Formula & Symmetry & Method & Result \\
\hline
IrAsTe & P2$_1$3, No. 198 & DFT-r2SCAN & bulk modulus 152 GPa \\
Os$_2$Nd$_2$Ce & Immm, No. 71 & DFT-r2SCAN & volume 24.1 Å³/atom \\